| Formula | Space group | Case | Theory | Theoretical energy gap [eV] |
|---|---|---|---|---|
| TiBi2(010) | Fddd, no. 70 | 7.6 Å thick | r²SCAN | 0.00 |
| LiSr4Ta3O12 | Im-3m, no. 229 | - | DD-r²SCANH | 5.18 |